Computed values

According to MACE-MPA-0 (machine-learned potential), Ba₄Cu₂O₃S₃ (Cm, No. 8) has a formation energy per atom of -1.64 eV atom⁻¹.
When AlN (P63mc) is measured, the band gap is 6.2 eV (2H, 300 K). At the LDA level, wurtzite AlN (P63mc) shows a calculated lowest direct bandgap of 4.418 eV.